{"compound": "In2AlGaO6", "space_group": "R3", "system": "12 GPa", "method": "WC", "calculated VBM–CBM gap [eV]": 2.4}
{"compound": "4H-SiC", "system": "+1% equibiaxial strain in (0001)", "method": "HSE06@PBE", "calculated VBM–CBM gap [eV]": 3.2, "experimental value": "unstrained SiC (4H, P63mc): band gap = 3.26 eV (300 K)"}
{"compound": "InGaP2", "space_group": "P3m1", "method": "HSE06", "calculated VBM–CBM gap [eV]": 1.4, "experimental value": "Ga0.5In0.5P (alloy, F-43m): band gap = 1.98 eV"}
{"compound": "BaNi2P2O8", "space_group": "R-3", "system": "+1% biaxial strain in the (10-10) plane", "method": "PBEsol", "calculated VBM–CBM gap [eV]": 1.5}